Computed values

compound & space group & system & theory & remark & result \\
\hline
the reaction SiH2I2* → SiHI2* + H* on Si-terminated MnP-type RhSi(011) (axes b < a < c) precovered with 10.1 F per nm² & - & 1.58 nm² cell & rev-vdW-DF2 & this method missed its lab check on clean surfaces' barriers; the layer has a lower arrangement that the search missed; the barrier may be too high, as the path starts above the reactants' lowest state; the surface itself rearranges; counts from the reactant's rearranged layer; the top may be too high, as its layer is in a higher form than the reactant's; may include a further rebuilding of the surface; the clean surface's value is doubtful & change in transition-state energy from the clean surface, with both energies relative to the gas 1.60 eV \\
amorphous gallium-zinc oxide (1:2 Ga:Zn) & - & Zn atom (bonded to 3 O; to 4 O without the defect; 2.47 Å from the defect) at an O vacancy (charge +2; the missing O was bonded to 4 Zn; nearest metals Zn at 2.4 Å, Zn at 2.5 Å, Zn at 2.7 Å, Zn at 2.8 Å and Zn at 3.2 Å) & r2SCAN & such values missed their lab check; a learned potential made the glass & C_Q(⁶⁷Zn) 48.7 MHz; electric-field-gradient (EFG) asymmetry η 0.68 \\
amorphous oxide with a metal composition of In:Ga:Zn = 1:2:1 & - & O atom (bonded to 2 Ga and 1 Zn; 3.09 Å from the defect) at interstitial H (charge -1; as a hydroxyl; nearest metals Zn at 2.5 Å, Zn at 2.5 Å, Ga at 2.6 Å, Ga at 2.6 Å and Ga at 2.9 Å) & LAK on r2SCAN geometries & such values missed their lab check; a learned potential made the glass; metals trap two of the electrons, and in HSE06 such forms are almost never as stable as charge +1; includes a lasting rearrangement of the glass & ¹⁷O NMR quadrupolar coupling parameter C_Q 5.75 MHz \\
the aqueous cleavage of the Si-O bond of Si(OSiH3)(CH3)2-OSiH3 (a cluster model of a low-k organosilicate) by H2PO4⁻ & - & 3 further explicit waters, etchant at 1 mol/L, associative path & LC-ωPBE-D3(BJ)/SMD//B3LYP-D4 & this method missed its lab check; no saddle was found, so a constrained structure stands in for it; in ωB97M-V/SMD it lies below a neighboring minimum, so is no barrier from that side & Gibbs free energy of the first transition state (Si-O bond formation) relative to the separated reactants at 25 °C 68.1 kJ/mol \\
amorphous oxide with a metal composition of In:Ga:Zn = 3:1:1 & - & O atom (bonded to 3 In at 2.03 to 2.13 Å), defect-free, quenched sample 7 & LAK on r2SCAN geometries & such values missed their lab check; a learned potential made the glass & ¹⁷O NMR quadrupolar coupling parameter C_Q 4.29 MHz \\
tetragonal rutile SnO$_2$ & - & Mo incorporated on the Sn sublattice, charge +1, spin 1/2, about D2h symmetry, nucleus: Sn with 6 O at 2.06 to 2.11 Å, 3.73 Å from the atom with the most spin, mean of 4 alike & HSE06 & the isotropic part lacks core polarization & ¹¹⁹Sn isotropic hyperfine parameter -135 MHz; anisotropic ¹¹⁹Sn hyperfine coupling constant b (A∥ = a + 2b) -5.09 MHz \\
clean W(110) surface & - & Cl atom (in ClOW; bonded to W, and to W of the surface) of reacted WOCl4 (split into ClOW (on W) and 3 × Cl (on W)), coverage 0.88 per nm² & r2SCAN on r2SCAN+rVV10 geometries & other products may be lower & initial-state Bader charge of Cl (no core hole) -0.62 e; Bader charge of Cl with the core hole (hole charge included) -0.07 e; screening electrons gained by the adsorbate with the core hole (Bader count, which overstates charge transfer) 0.76 \\
3C-SiC & F-43m, No. 216 & W incorporated on the Si sublattice, charge +1, 1 unpaired electron, no free-carrier scattering, 1e20 defects/cm³ & HSE06 (partly with r2SCAN force constants) + T-matrix and Boltzmann transport & the same calculation in r2SCAN missed its lab check on dopants that give free carriers; the defect's scattering is probably a little low; leaves out scattering by the defect's spin or reorientation; from a small supercell, whose images affect the defect strongly; the force constants are rough & lattice thermal conductivity κ$_L$ at 200 K 185 W m⁻¹ K⁻¹; lattice thermal conductivity κ$_L$ at 400 K 134 W m⁻¹ K⁻¹; lattice thermal conductivity κ$_L$ at 600 K 104 W m⁻¹ K⁻¹ \\
ordered Hf$_{0.5}$Zr$_{0.5}$O$_2$ & Pc, No. 7 & F incorporated on the O sublattice next to F incorporated on the O sublattice, polar orthorhombic phase, Hf and Zr in alternate (001) planes, charge -1, spin 1/2, on the O site with 1 Hf and 2 Zr at a mean 2.11 Å and the O site with 1 Hf and 2 Zr at a mean 2.11 Å, about C1 symmetry, nucleus: F with 1 Hf at 2.11 Å and 2 Zr at 2.14 to 2.32 Å, part of the defect, 2.32 Å from the atom with the most spin & r2SCAN on HSE06 geometries & this charge is never the stable one; in a test radical the isotropic part was over 25% off the all-electron value & Fermi contact hyperfine constant for ¹⁹F 56.8 MHz; ¹⁹F axial hyperfine parameter (A∥ − a$_{iso}$)/2 24.2 MHz \\
CF$_2$ on H-terminated GaN(0001) with 0.75 ML H relative to the top-layer Ga atoms & - & coverage 0.95 per nm², intact & RPBE-D3//r2SCAN+rVV10 & not checked against measurements; the slab has an unscreened polarization field; at best metastable, as a reacted form is lower in r2SCAN+rVV10 & E$_{ad}$ (negative values indicate attraction to the surface) -0.94 eV \\
reaction RhO(MeCp)* → RhO* + (MeCp)* on Rh(100) & - & - & harmonic transition-state theory on rev-vdW-DF2 & this method missed its lab check on barriers; a bond is so stretched that an adsorbate may be little more than its pieces & log10(k$_f$/s⁻¹) at 200 °C 5.8; log10(k$_f$/s⁻¹) at 300 °C 6.9; log10(k$_f$/s⁻¹) at 400 °C 7.8 \\
Ge(100)-(2×1), with one H on each dimer atom & - & etch step (*Ge)2(*GeH)GeCl + HCl(g) → (*Ge)2GeCl2 + *GeH2 (HCl breaking the Ge-Ge dimer bond), 1.28 nm² cell & r2SCAN+rVV10 & not checked against measurements & ΔE$_{ads}$ prior to reaction (< 0 when bound) -0.27 eV; E(product) − E(separated reactants) -0.11 eV; net energy change from non-interacting reactants to product at the preferred site among those tested -0.48 eV \\